Simulation summary

When cubic Hf₃SnC [No. 221] is calculated with LAK, the heat of formation is -0.40 eV per atom.